{"compound": "zincblende GaN", "system": "electrons as charge carriers", "method": "PBEsol on HSE06 bands", "carrier drift mobility (300 K) [cm²/Vs]": 2200, "density-of-states-weighted mobility at 300 K [cm²/Vs]": 190, "diffusion coefficient D at 300 K [cm²/s]": 57, "momentum relaxation time at 300 K [fs]": 250, "percent of resistivity from LA and TA phonons (rounded to the nearest 5%)": 10, "conductivity effective mass m*c at T = 300 K [m₀]": 0.20}
{"compound": "CdI2-type HfSe2", "system": "electrons as charge carriers", "method": "PBEsol on HSE06 bands + spin-orbit coupling", "remark": "The power factor isn't converged with the carriers' mesh of wavevectors", "300 K charge-carrier drift mobility parallel to the a-axis [cm²/Vs]": 55, "c-axis drift mobility (300 K) [cm²/Vs]": 19}